Computed values

cubic La2O3 in Ia-3 by r²SCAN => hole conductivity effective mass (directional harmonic mean) 1.769 m0
MnCl$_2$ in Fm$\bar{3}$m by LDA+U (remark: not the ground state; doubtful: it includes the strain energy of another functional's geometry) => ΔE relative to R$\bar{3}$m 247.8 meV per atom